Calculated properties

K2SrNpBr8 (P2/m); r2SCAN+rVV10; energy above hull: 89 meV/atom; cohesive energy: 3.62 eV/atom; density: 3.80 g/cm³; formation energy with spin-orbit coupling: -1.897 eV/atom
TlCrP2Se7 (No. 5); r2SCAN+rVV10; mean Bader basin volume (Tl): 33.8 Å³; mean Bader basin volume (Cr): 10.8 Å³; mean Bader basin volume (P): 14.9 Å³; mean Bader basin volume (Se): 31.0 Å³
Ba6Ni5O15 (No. 155); HSE06 hybrid DFT; theoretical band gap: 2.50 eV
K2NaPu3O12 (No. 166); r2SCAN+U; net moment: 0.06 μB/atom